First-principles data

freestanding (001)-oriented monoclinic Hf0.5Zr0.5O2 (P21/c) thin film with a thickness of 6 cation layers, Hf and Zr in alternate planes, 2×1 cell, bare, doped with 2 Dy for Hf and 1 O vacancy per 53 Å² cell, dopants in the outermost cation layer at the face with the lower vacuum level before doping
functional: PBEsol on r2SCAN+rVV10 geometries
remark: not checked against measurements
doping energy per Dy atom, bixbyite Dy2O3 source and m-HfO2 sink: -0.234 eV per Dy
doping-induced change in the vacuum-level step (face with the higher undoped vacuum level minus face with the lower): 0.64 eV

non-crystalline In–Ga–Zn oxide with [In]:[Ga]:[Zn] = 4:1:1, O atom (bonded to 2 In and 1 Ga; 3.69 Å from the defect) at interstitial H (charge +1; as a hydroxyl; nearest metals Zn at 2.4 Å, Zn at 2.5 Å, In at 2.6 Å, Ga at 2.6 Å and Ga at 2.8 Å)
functional: r²SCAN
remark: such values missed their lab check; a learned potential made the glass
¹⁷O C_Q: 5.69 MHz
EFG tensor asymmetry: 0.40

rutile SnO2, N substituting for O (N(O)), net spin 1 μB at charge 0 and 0 μB at charge -1
functional: HISS
remark: this method missed its lab check
(0/−1) defect level above the top of the valence band: 3.26 eV
(0/−1) defect level below the bottom of the conduction band: 0.79 eV

freestanding (-111)-oriented monoclinic HfO2 (P21/c) thin film with a thickness of 5 cation layers, with 6 H2O taken up on each face per 44 Å² cell
functional: one-shot HSE06 on r2SCAN+rVV10 orbitals and geometries
remark: not checked against measurements; some molecules are loosely bound and turn easily; sensitive to the arrangement of H
ionization energy shift with respect to the bare film (referenced to the bulk band edge, average of both faces): -1.73 eV